crystal & space group & system & theory & remark & result \\
\hline
uncoated W$_2$N(001) in the tetragonal β-Mo$_2$N structure type & - & ordered monolayer of the thiol C10H5F17S (R-SH → RS* + ½ H2, R = 1H,1H,2H,2H-perfluorodecyl), 2-molecule cell, 3.64 molecules/nm² & rev-vdW-DF2 & not checked against measurements; the uncoated surface has a lower, rebuilt form & grafting energy per molecule from the vapour onto the ungrafted surface (favourable when negative) -2.85 eV; ΔE$_{rxn}$ per unit area (vs uncoated surface + gas, negative if exothermic) -10.4 eV/nm² \\
4H-silicon carbide & P6$_3$mc, hexagonal & (F$_{\mathrm{i}}$–B$_{\mathrm{C}}$) defect complex, 4H polytype, charge +2, Cs symmetry, local vibrational mode: the highest of 2, mainly a stretch of F-B & DFT-r2SCAN & - & harm. freq. 1055 1/cm; harmonic wavenumber ν̃ after ¹¹B → ¹⁰B isotope substitution of the defect boron atom 1089 1/cm \\